Simulation summary

tetragonal SrTiO3 (space group I4/mcm), vacancy of Sr, charge -1, spin 1/2, about C1 symmetry, nucleus: Ti with 6 O at 1.85 to 2.08 Å, 2.08 Å from the atom with the most spin, mean of 2 alike / HSE06 hybrid DFT (remark: this charge is never the stable one; some of the distortion may be the host's own) / ⁴⁷Ti principal hyperfine coupling constant (smallest in magnitude): 2.92 MHz / principal titanium-47 hyperfine parameter of intermediate magnitude: 3.25 MHz / largest-magnitude principal value of the ⁴⁷Ti hyperfine tensor: 3.51 MHz / core-polarization contribution to the ⁴⁷Ti isotropic hyperfine coupling: -1.16 MHz
monoclinic HfO2 (space group P21/c), Ti-on-Hf substitution next to an O vacancy, charge +1, spin 1/2, on the O site with 3 Hf at a mean 2.08 Å, about C1 symmetry, nucleus: Ti with 6 O at 1.96 to 2.28 Å, part of the defect and with the most spin / HSE06 hybrid DFT (remark: transition-metal guests' couplings missed their lab check; much of the isotropic part may be the PAW potential's error; the orbital term is left out, and may be large) / ⁴⁷Ti principal hyperfine coupling constant (smallest in magnitude): 8.46 MHz / principal titanium-47 hyperfine parameter of intermediate magnitude: 10.5 MHz / largest-magnitude principal value of the ⁴⁷Ti hyperfine tensor: 58.9 MHz / core-polarization contribution to the ⁴⁷Ti isotropic hyperfine coupling: 55.7 MHz
rutile (TiO2), H interstitial next to a H interstitial, charge +1, spin 1/2, about C1 symmetry, nucleus: Ti with 6 O at 1.99 to 2.04 Å, with the most spin / HSE06 hybrid DFT (remark: hardly checked against measurements for such a metal; this charge is never the stable one; much of the isotropic part may be the PAW potential's error; the orbital term is left out, and may be large) / ⁴⁷Ti principal hyperfine coupling constant (smallest in magnitude): 11.2 MHz / principal titanium-47 hyperfine parameter of intermediate magnitude: 21.6 MHz / largest-magnitude principal value of the ⁴⁷Ti hyperfine tensor: 56.1 MHz / core-polarization contribution to the ⁴⁷Ti isotropic hyperfine coupling: 47.5 MHz